Calculated properties

Q: What does HSE06 on r²SCAN geometries give for a Ga atom (bonded to 4 O; 3.27 Å from the defect) at interstitial H (charge +1; as a hydroxyl; nearest metals Zn at 2.3 Å, Ga at 2.4 Å, Ga at 2.8 Å, Zn at 3.0 Å and Zn at 3.1 Å) in amorphous GaZnO_x (Ga/Zn = 1/2) (remark: such values missed their lab check; a learned potential made the glass; includes a lasting rearrangement of the glass)?
A: The quadrupole coupling C_Q of ⁷¹Ga is -21.3 MHz.

Q: What does scalar-relativistic CCSD(T) give for a pair of neutral Br and Hf atoms in vacuum (state: lowest found, energy reference: free atoms) (remark: not checked against measurements; lacks spin-orbit coupling, which matters here; less sure, as one determinant describes the pair poorly)?
A: The interaction energy (2 Å apart) is -1.774 eV and the interaction energy (2.2 Å apart) is -3.803 eV.